| compound | space group | case | method | calculated direct band gap [eV] |
|---|---|---|---|---|
| triclinic AsPO2F6 | P-1 | at p = 2 GPa | HSE06+D3(BJ) | 7.484 |
| orthorhombic CsPbBr3 | - | +0.8% uniaxial strain parallel to [001] | r²SCAN+rVV10+SOC | 2.846 |
| tetragonal Fr2NbSeCl5 | I4mm | +3% strain along [001], no Poisson relaxation | r²SCAN | 2.048 |
| tetragonal Mg2CuGaSe4 | I-42m | +2.4% strain along [110], no Poisson relaxation | HSE06 | 2.119 |